α-cristobalite SiO2(101) with 4.9 single silanols per nm², band of the bend of CH bonded to two C and Hf (mixed with the C-C stretch of CH bonded to two C and Hf; the highest in wavenumber of 5 such; 2 modes per cell) at the reacting site before the step O-Hf(C5H5)(OH)2* + H2O → O-Hf(OH)3* + CpH (earlier: HfCp(NMe2)3 binds at O-H and loses NMe2 as HNMe2, then H2O replaces the grafted group's NMe2 with OH, releasing HNMe2 (twice)), 1.6 nm² cell / r²SCAN+rVV10 (remark: such values missed their lab check in r2SCAN+rVV10) / intensity-weighted band center in the harmonic approximation: 1463 1/cm / harmonic wavenumber ν̃ of the deuterated analogue (D instead of H): 1348 1/cm
2H-tungsten diselenide, (N(Se)–N(Se)) defect complex, 2H polytype, at the measured lattice, charge 0, Cs symmetry, local vibrational mode: the 3rd highest of 8, shared by the defect's N and N / hybrid DFT (HSE06) / harm. freq.: 598 1/cm